Calculated properties

* N₁₄P₈Sr in #63, hole transport: HSE06+SOC S (600 K, doping 1e+18 cm⁻³) 700 μV K⁻¹, S (600 K, doping 1e+19 cm⁻³) 502 μV K⁻¹, S (600 K, doping 1e+20 cm⁻³) 305 μV K⁻¹, S (600 K, doping 1e+21 cm⁻³) 113 μV K⁻¹
* K2Sn2S5 in C2/c, holes: HSE06+SOC maximum power factor divided by relaxation time at 900 K 28 ×10¹⁰ W/(m K² s)
* As₂BaO₆ in #15, Baᵢ defect: r2SCAN with HSE06 band edges (remark: further charges may be stable) ZPL (e⁻ capture at q = +1) 2.51 eV, lattice reorganization energy λ (e⁻ capture, initial q = +1) 1.60 eV, ⟨ħω⟩ (e⁻ capture, initial q = +1) 58 meV, lower-bound estimate of the Huang–Rhys parameter S for electron trapping in charge state +1 27.6, classical barrier height Eb for radiationless electron capture at defect charge +1 0.13 eV, emission peak energy for radiative electron capture in charge state +1 0.91 eV
* MgSr₅Zn₂ in #140: r2SCAN net magnetic moment μ 0.00 μB/atom
* CoFe₃V in #11: r2SCAN+SOC magnetic anisotropy constant K 0.023 MJ/m³, magnetocrystalline energy 0.0017 meV per magnetic atom
* CaGeS₂ in #26: r2SCAN Ca root mean square displacement (1D RMSD) at 298 K 0.107 Å, Ge root mean square displacement (1D RMSD) at 298 K 0.103 Å, S root mean square displacement (1D RMSD) at 298 K 0.098 Å
* Cu₃Ir₂Sc₄ in #164: r2SCAN electric field gradient (EFG) Vzz at iridium nuclei -20.8 ×10²¹ V/m², asymmetry parameter of the electric field gradient at Ir 0.00, magnitude of CQ(Ir) 411 MHz, highest nuclear quadrupole resonance frequency of iridium 205 MHz
* Fd-3m Si(111) on C2/c Nb2O5(111): r2SCAN+rVV10 with HSE06 band edges (remark: this method missed its lab check) barrier height for electrons going from Nb₂O₅ to Si 0.19 eV
* AuInMgPt in #99: r2SCAN electric field gradient (EFG) Vzz at gold nuclei -9.84 ×10²¹ V/m², asymmetry parameter of the electric field gradient at Au 0.00, magnitude of CQ(Au) 130 MHz, highest nuclear quadrupole resonance frequency of gold 65.1 MHz
* ZnTe (zinc telluride) in #181, hole transport: HSE06+SOC S (300 K, doping 1e+21 cm⁻³) 17 μV K⁻¹
* RuSi₃Y₃ in #12: r2SCAN unscreened plasma frequency 1.60 eV, rms Fermi velocity ⟨v_F²⟩^(1/2) 2.02 ×10⁵ m/s, interconnect figure of merit ρλ 46.8 ×10⁻¹⁶ Ω m², minimum plasma frequency 1.39 eV, maximum Drude plasma frequency 1.79 eV, ρλ product along the best axis 41.4 ×10⁻¹⁶ Ω m²
* α-strontium cyanamide in #62, 300 K: r2SCAN κph ∥ a 5.8 W/m-K, κL,b 10 W/m-K, phonon thermal conductivity parallel to c 4.6 W/m-K
* Fe₂NiPt in #47: r2SCAN electric field gradient (EFG) Vzz at platinum nuclei 11.0 ×10²¹ V/m², asymmetry parameter of the electric field gradient at Pt 0.94
* AlAuPd₄ in #12, Mössbauer hyperfine parameters of 197Au: r2SCAN quadrupole splitting (QS) at the Au site -0.71 mm/s, electric field gradient (EFG) Vzz at gold nuclei -6.18 ×10²¹ V/m², asymmetry parameter of the electric field gradient at Au 0.74
* MoN₂Zn in #186: HSE06+SOC thermoelectric power of the undoped crystal parallel to the a axis at 300 K -50 μV K⁻¹
* Fe3AlC in R-3m: r2SCAN+SOC magnetic anisotropy constant K 0.74 MJ/m³, magnetocrystalline energy 0.086 meV per magnetic atom
* cubic Laves phase CePt₂: r2SCAN electric field gradient (EFG) Vzz at platinum nuclei -22.2 ×10²¹ V/m², asymmetry parameter of the electric field gradient at Pt 0.00
* CCoPtSc₂ in #123: r2SCAN+SOC magnetic anisotropy constant K -2.87 MJ/m³, magnetocrystalline energy -1.3 meV per magnetic atom
* TiCo6Al5 in Cmmm: r2SCAN+SOC magnetic anisotropy constant K 0.019 MJ/m³, magnetocrystalline energy 0.0027 meV per magnetic atom
* cubic Laves phase Cu₂Mg: optB88-vdW c33 127 GPa, c44 43.1 GPa, c66 43.1 GPa [measured: C44 42.3 GPa]
* La2Cu2O2TeSe in P4mm, electrons: HSE06+SOC peak relaxation-time-normalized power factor at 300 K with S at least 100 μV K⁻¹ in absolute value 7.4 ×10¹⁰ W/(m K² s)
* PtSc₄Zn₃ in #47: r2SCAN electric field gradient (EFG) Vzz at platinum nuclei 11.5 ×10²¹ V/m², asymmetry parameter of the electric field gradient at Pt 0.28
* FeRh₅Zn₄ in #123: r2SCAN+SOC Fe orbital moment for magnetization along the c axis 0.059 Bohr magnetons, m_orb(Fe) for M ∥ a 0.056 Bohr magnetons
* Pt₂SrTi₂ in #139: r2SCAN electric field gradient (EFG) Vzz at platinum nuclei -23.0 ×10²¹ V/m², asymmetry parameter of the electric field gradient at Pt 0.00